When the second intermediate in the aqueous cleavage of the Ge-S bond of Ge(OH)3-SGeH3 (a cluster model of sulfur-passivated germanium) by HF (3 further explicit waters, etchant at 1 mol/L, associative path; at this point: adduct) is calculated with ωB97M-V/SMD//B3LYP-D4, the Ge–S(leaving group) Wiberg bond index is 0.26, the q_IAO(central Ge) is 1.74 e, the IAO-derived partial atomic charge on the S being displaced is -0.26 e and the WBI(Ge–F, new bond) is 0.53.